At the r²SCAN level, a Zn atom (bonded to 4 O; 1.80 Å from the defect) at an O vacancy (charge +2; the missing O was bonded to 2 Ga and 1 Zn; nearest metals Zn at 1.8 Å, Ga at 2.2 Å, Ga at 2.3 Å, Zn at 2.9 Å and Zn at 3.4 Å) in amorphous InGaZnO4 (remark: such values missed their lab check; a learned potential made the glass) shows a C_Q(⁶⁷Zn) of -16.9 MHz and an EFG asymmetry parameter η of 0.69.